Simulation summary

Formula; Case; Theory; Remark; Result
*SiI2N(C(CH3)(NCH3))(CH3) → *Me-amd + *SiI2 on RuSi(110) (CsCl type, Ru/Si-term.); Me-amd: N,N'-dimethylacetamidinate; rev-vdW-DF2; further bonds break past the saddle; "length of the breaking N-Si bond in the transition state 2.73 Å; abs(ν_imag) at the TS, rigid slab 88 1/cm; net atomic Bader charges summed over the adsorbate in the transition state -0.48 e; zero-point vibrational energy correction to the forward reaction barrier -0.02 eV"
cleavage of SiClN(CH3)2* into N(CH3)2* and SiCl* on MnP-type RhSi(011) terminated by Si (axis convention b < a < c); -; rev-vdW-DF2; -; "length of the breaking N-Si bond in the transition state 2.64 Å; abs(ν_imag) at the TS, rigid slab 132 1/cm; net atomic Bader charges summed over the adsorbate in the transition state -0.14 e; zero-point vibrational energy correction to the forward reaction barrier -0.05 eV"
dissociation of adsorbed SiF3N(CH3)2 into adsorbed N(CH3)2 and SiF3 on the Si-terminated TaSi2(10-12) surface; -; rev-vdW-DF2; -; "length of the breaking N-Si bond in the transition state 1.90 Å; abs(ν_imag) at the TS, rigid slab 63 1/cm; net atomic Bader charges summed over the adsorbate in the transition state -0.50 e; zero-point vibrational energy correction to the forward reaction barrier -0.02 eV"
SiHN(C(CH3)(NCH3))(CH3)* → Me-amd* + SiH* on Ni-terminated δ-Ni2Si(100) (b < a < c); Me-amd: N,N'-dimethylacetamidinate; rev-vdW-DF2; -; "length of the breaking N-Si bond in the transition state 2.76 Å; abs(ν_imag) at the TS, rigid slab 142 1/cm; net atomic Bader charges summed over the adsorbate in the transition state 0.04 e; zero-point vibrational energy correction to the forward reaction barrier -0.03 eV"
the reaction SiH2N(CH3)2* → N(CH3)2* + SiH2* on Si-terminated TiSi(210) (axes b < c < a); -; rev-vdW-DF2; -; "length of the breaking N-Si bond in the transition state 2.82 Å; abs(ν_imag) at the TS, rigid slab 75 1/cm; net atomic Bader charges summed over the adsorbate in the transition state -0.75 e; zero-point vibrational energy correction to the forward reaction barrier -0.08 eV"
dissociation of SiH2N(C(CH3)(NCH(CH3)2))(CH(CH3)2)* into iPr-amd* and SiH2* on Si-terminated CoSi2(111); iPr-amd: N,N'-diisopropylacetamidinate; rev-vdW-DF2; -; "length of the breaking N-Si bond in the transition state 2.35 Å; abs(ν_imag) at the TS, rigid slab 138 1/cm; net atomic Bader charges summed over the adsorbate in the transition state -0.33 e; zero-point vibrational energy correction to the forward reaction barrier -0.05 eV"
the reaction SiH2N(C(CH3)(NCH3))(CH3)* → Me-amd* + SiH2* on Co/Si-terminated CoSi(100); Me-amd: N,N'-dimethylacetamidinate; rev-vdW-DF2; -; "length of the breaking N-Si bond in the transition state 2.44 Å; abs(ν_imag) at the TS, rigid slab 103 1/cm; net atomic Bader charges summed over the adsorbate in the transition state -0.36 e; zero-point vibrational energy correction to the forward reaction barrier -0.03 eV"
dissociation of adsorbed SiF2N(CH3)2 into adsorbed N(CH3)2 and SiF2 on the Si-terminated Mo3Si(110) surface; -; rev-vdW-DF2; -; "length of the breaking N-Si bond in the transition state 2.93 Å; abs(ν_imag) at the TS, rigid slab 74 1/cm; net atomic Bader charges summed over the adsorbate in the transition state -0.83 e; zero-point vibrational energy correction to the forward reaction barrier -0.08 eV"
decomposition of SiN(CH3)2* into N(CH3)2* and Si* over Ni/Si-terminated NiSi(111); -; rev-vdW-DF2; -; "length of the breaking N-Si bond in the transition state 2.76 Å; abs(ν_imag) at the TS, rigid slab 123 1/cm; net atomic Bader charges summed over the adsorbate in the transition state -0.45 e; zero-point vibrational energy correction to the forward reaction barrier -0.05 eV"
SiBrN(CH3)2(ads) → N(CH3)2(ads) + SiBr(ads) on Si-terminated t-WSi2(112); -; rev-vdW-DF2; -; "length of the breaking N-Si bond in the transition state 2.50 Å; abs(ν_imag) at the TS, rigid slab 42 1/cm; net atomic Bader charges summed over the adsorbate in the transition state -0.76 e; zero-point vibrational energy correction to the forward reaction barrier -0.04 eV"
reaction SiN(CH3)2* + H* → HN(CH3)2* + Si* on Mo/Si-terminated tetragonal MoSi2(110); -; rev-vdW-DF2; -; "length of the breaking N-Si bond in the transition state 2.05 Å; N···H distance in the TS geometry (bond making) 1.38 Å; abs(ν_imag) at the TS, rigid slab 1118 1/cm; net atomic Bader charges summed over the adsorbate in the transition state -0.04 e; zero-point vibrational energy correction to the forward reaction barrier -0.01 eV"
reaction Si(CH3)(N(C(CH3)(NCH3))(CH3))* → Me-amd* + SiCH3* on Ni(111); Me-amd: N,N'-dimethylacetamidinate; rev-vdW-DF2; -; "length of the breaking N-Si bond in the transition state 2.49 Å; abs(ν_imag) at the TS, rigid slab 148 1/cm; net atomic Bader charges summed over the adsorbate in the transition state 0.28 e; zero-point vibrational energy correction to the forward reaction barrier -0.03 eV"
the reaction SiClN(CH3)2* → N(CH3)2* + SiCl* on Si-terminated C54-TiSi2(111); -; rev-vdW-DF2; -; "length of the breaking N-Si bond in the transition state 2.13 Å; abs(ν_imag) at the TS, rigid slab 24 1/cm; net atomic Bader charges summed over the adsorbate in the transition state -0.78 e; zero-point vibrational energy correction to the forward reaction barrier -0.02 eV"
the reaction Si(CH3)3(N(C(CH3)(NCH3))(CH3))* → Me-amd* + Si(CH3)3* on Ru(0001); Me-amd: N,N'-dimethylacetamidinate; rev-vdW-DF2; -; "length of the breaking N-Si bond in the transition state 2.02 Å; abs(ν_imag) at the TS, rigid slab 72 1/cm; net atomic Bader charges summed over the adsorbate in the transition state -0.37 e; zero-point vibrational energy correction to the forward reaction barrier -0.05 eV"
SiN* dissociation to N* and Si* on the Al-terminated θ-CuAl2(001) surface; -; rev-vdW-DF2; the saddle has no imaginary mode on a rigid slab; "length of the breaking N-Si bond in the transition state 2.18 Å; net atomic Bader charges summed over the adsorbate in the transition state -2.67 e; zero-point vibrational energy correction to the forward reaction barrier -0.04 eV"
reaction Si(CH3)3(N(C(CH3)(NCH(CH3)2))(CH(CH3)2))* → iPr-amd* + Si(CH3)3* on Cu(111); iPr-amd: N,N'-diisopropylacetamidinate; rev-vdW-DF2; the surface itself rearranges; "length of the breaking N-Si bond in the transition state 2.47 Å; abs(ν_imag) at the TS, rigid slab 166 1/cm; net atomic Bader charges summed over the adsorbate in the transition state -0.20 e; zero-point vibrational energy correction to the forward reaction barrier -0.01 eV"